Formula; Case; Theory; E_vac − E_VBM [eV]
(001) monoclinic Ag2CO3 surface; film 14.8 angstroms in thickness; r2SCAN+D3(BJ); 6.47